When the (11-20) surface of BeCdSSe in R3m (3.9 Å film) is calculated with DFT-PBEsol, the surface energy is 0.32 J/m2.
We ran SCAN on ordered CdSe0.5Te0.5(11-20) surface in P3m1, #156 (8.9-Å-thick slab) (remark: doubtful: it includes the strain energy of another functional's geometry) and found that its surface energy is 0.24 J/m2.
When the (001) surface of CdSb4 in P21/c (9.1 Å film) is calculated with PET-OMat-S (machine-learned potential), the surface energy is 0.29 J/m2.
We ran MACE-MPA-0 (machine-learned potential) on ordered In0.4Ga0.6Sb(100) surface in Imm2, #44 (6.7-Å-thick slab) and found that its surface energy is 0.40 J/m2.
When orthorhombic caesium lead bromide(010) surface (9.1-Å-thick slab) is calculated with DFT-PBE (remark: doubtful: it includes the strain energy of another functional's geometry), the surface energy is 0.16 J/m2.
We ran DFT-PBEsol on Ge2PbSi(11-20) surface in R3m, #160 (4.2-Å-thick slab) and found that its surface energy is 0.64 J/m2.
We ran PET-OMAD-S+D3(BJ) (machine-learned potential) on the (0001) surface of beta-Ge3N4 in P63/m (6.2 Å film) and found that its surface energy is 2.34 J/m2.
We ran MACE-MPA-0 (machine-learned potential) on PbSSnTe(11-20) surface in R3m, #160 (8.8-Å-thick slab) and found that its surface energy is 0.16 J/m2.
When In2MgN4Ti(11-20) surface in P-6m2, #187 (3.5-Å-thick slab) is calculated with DFT-PBEsol, the surface energy is 1.45 J/m2.
When ordered Mg0.5Zn0.5O(11-20) surface in R-3m, #166 (9.0-Å-thick slab) is calculated with MACE-MPA-0 (machine-learned potential), the surface energy is 1.67 J/m2.
We ran PW91 on WC-type niobium(III) nitride(11-20) surface (10.3-Å-thick slab) (remark: doubtful: it includes the strain energy of another functional's geometry) and found that its surface energy is 2.87 J/m2.
We ran MACE-MPA-0+D3(BJ) (machine-learned potential) on a (001) slab of chlorargyrite (silver monochloride) (11.2-Å-thick slab) and found that its surface energy is 0.36 J/m2.
We ran DFT-PBEsol on the (11-20) surface of CuPt-ordered InAlP2 in R3m (4.0 Å film) (remark: doubtful: it includes the strain energy of another functional's geometry) and found that its surface energy is 0.64 J/m2.
We ran WC on ordered Sn0.2Ge0.8S0.2Te0.8(010) surface in Cm, #8 (8.4-Å-thick slab) (remark: doubtful: it includes the strain energy of another functional's geometry) and found that its surface energy is 0.34 J/m2.
When Cd3SSe2(100) surface in Imm2, #44 (6.5-Å-thick slab) is calculated with DFT-PBE, the surface energy is 0.32 J/m2.
We ran DFT-PBE on the (11-20) surface of BaCd2CTe in P3m1 (4.4 Å film) and found that its surface energy is 0.34 J/m2.
When ordered Hg0.5Zn0.5Se(10-10) surface in P63mc, #186 (7.2-Å-thick slab) is calculated with PET-MAD-S 1.6 (machine-learned potential), the surface energy is 0.29 J/m2.
When HfO6SnSr2(100) surface in I4/m, #87 (8.5-Å-thick slab) is calculated with DFT-PBEsol, the surface energy is 1.31 J/m2.
When Al4As2BiSb(11-20) surface in R3m, #160 (4.3-Å-thick slab) is calculated with PBE+D3 (remark: doubtful: it includes the strain energy of another functional's geometry), the surface energy is 0.59 J/m2.
When the (11-20) surface of HfAl in P-6m2 (6.1 Å film) is calculated with DFT-PBE, the surface energy is 1.40 J/m2.
When PdPtSi2(010) surface in Pmc21, #26 (12.2-Å-thick slab) is calculated with DFT-PBE, the surface energy is 1.87 J/m2.
We ran DFT-PBEsol on NiSi2Ti(100) surface in Pmn21, #31 (5.7-Å-thick slab) and found that its surface energy is 1.67 J/m2.
We ran DFT (r2SCAN) on a (0001) slab of low quartz (silicon(IV) oxide) (12.7-Å-thick slab) and found that its surface energy is 2.57 J/m2. Experiment gives SiO2 (quartz, P3121) a mean surface energy of 0.78 J/m² (powder).
When orthorhombic nickel monogermanide(010) surface in Pnma, #62 (3.5-Å-thick slab) is calculated with DFT-PBE, the surface energy is 1.17 J/m2.